Calculated properties

PBE+D3(BJ) predicts that a two-dimensional crystal of orthorhombic BaZrTe₆ [Amm2] (number of layers: 1) (remark: doubtful) has a work function φ of 4.43 eV.
DFT-PBE gives a (112̄0)-oriented rhombohedral CdHgSSe surface [R3m] (film thickness 4.3 Å) a theoretical smallest valence-to-conduction band gap at the same k-point of 1.525 eV.
DFT-HSE06 gives SnGe3Se4 [Pm-3m] (remark: doubtful: it includes the strain energy of another functional's geometry) an alloy formation enthalpy from the Fm3̄m parent compounds SnSe and GeSe of -3.478 meV per atom.
PET-MAD-S 1.6 (machine-learned potential) gives a (110)-oriented CsCl-type AgSc surface (film thickness 9.6 Å) a specific surface energy of 1.29 J/m^2.
SevenNet-0 (machine-learned potential) predicts that neutral Ga on the Zn site in spinel ZnGa₂O₄ (supercell size: 28 atoms, reference: pure elements) has a defect formation enthalpy ΔHf of 0.39 eV.
r2SCAN+D3(BJ) gives a (100)-oriented tetragonal Ga₂AlSbAs₂ surface [I4̄m2] (film thickness 8.2 Å) an electron affinity χ of 3.97 eV.
rev-vdW-DF2 gives a (112̄0)-oriented trigonal GeMg₂Se₃ surface [P3̄m1] (film thickness 3.9 Å) a theoretical smallest valence-to-conduction band gap at the same k-point of 2.050 eV.
DFT-PBE predicts that a (112̄0)-oriented NiAs-type CrTe surface (film thickness 8.1 Å) (remark: doubtful: it includes the strain energy of another functional's geometry) has a specific surface energy of 0.40 J/m^2.
HSE06@PBE predicts that a sheet of Mo3Se2S4 [P1] (1 layer) has a theoretical smallest valence-to-conduction band gap at the same k-point of 2.212 eV.
B3LYP predicts that the neutral O vacancy (next to 2 Zr) in monoclinic Pb₂ZrTiO₆ [Pm] (supercell of 30 atoms) has a theoretical largest energy gap near the Fermi level of 1.776 eV and a theoretical energy separation between the highest filled and lowest empty states of 1.768 eV.
DFT-PBE gives Mn replacing W in C11b WSi₂ (sublattice concentration 1/9) a N(E) within ~0.4 eV of EF of 0.187 states/eV per atom, a spin polarisation near the Fermi level of 22.09 %, a total magnetic moment per cell of 0.888 μ_B and a highest spin magnetic moment among all atomic sites of 0.881 μ_B.
DFT (LDA) gives a sheet of ScGe2SbSe5 [P3m1] (1 layer) a conduction-band effective mass of 0.94 m_0.
PET-MAD-S 1.6 (machine-learned potential) predicts that CuPt-type In₀.₅Al₀.₅P has a volume of 23.0 Å^3/atom.
DFT-PBE predicts that neutral H in an interstitial position in trigonal Si₃Ge₂Sn [P3m1] (supercell of 24 atoms) (remark: doubtful) has a total magnetic moment per cell of 0.003 μ_B and a highest spin magnetic moment among all atomic sites of 0.000 μ_B.
WC predicts that a (110)-oriented B2 NiAl surface [Pm3̄m] (film thickness 4.1 Å) has a N(E) within ~0.2 eV of EF of 0.740 states/eV per atom.
DFT-PBEsol gives a (100)-oriented orthorhombic Ga₃AsSb₂ surface [Imm2] (film thickness 4.2 Å) a specific surface energy of 0.49 J/m^2.
DFT-PBE predicts that a (112̄0)-oriented hexagonal TaWN₂ surface [P6̄m2] (film thickness 7.3 Å) has a mean distance to the closest neighbouring atom of 2.128 angstrom, a distance between the top and bottom atomic planes of the slab of 5.716 angstrom and a minimum distance between any two atoms of 2.040 angstrom.
DFT-PBEsol predicts that orthorhombic CsAg₂I₃ [Cmcm] has a conduction-band effective mass of 0.26 m_0.
DFT-r2SCAN gives monoclinic ScInSi₂O₇ [C2] a conduction-band effective mass of 0.55 m_0.
DFT-PBEsol predicts that the neutral S self-interstitial in rhombohedral ordered Mg₀.₇₅Cd₀.₂₅S [R3m] ((111)-oriented, in-plane biaxial strain of -1.5%, supercell size 32 atoms) has a maximum host-atom displacement of 1.035 angstrom.
MACE-MPA-0 (machine-learned potential) predicts that BaPd2PSb [P4mm] has a volume of 23.6 Å^3/atom.
DFT (LDA) predicts that a two-dimensional crystal of rhombohedral Sb₂Te₃ [R3̄m] (3L) has an electron affinity χ of 4.36 eV.
rev-vdW-DF2 predicts that trigonal Te [P3121] has a theoretical bandgap of 0.00 eV. As measured, Te (P3121) has a band gap of 0.33 eV (0 K).
DFT-r2SCAN predicts that NaLi2C3 [Imm2] has a volume of 14.4 Å^3/atom.